Calculated properties

Calculations on monolayer GeS (SnS type) (at -1% biaxial strain, in a form with the polar displacement turned along the zigzag axis, on the polar form's lattice) with PBEsol (remark: not checked against measurements) yield an energy measured from that of the polar phase of 76.40 meV per 4-atom cell.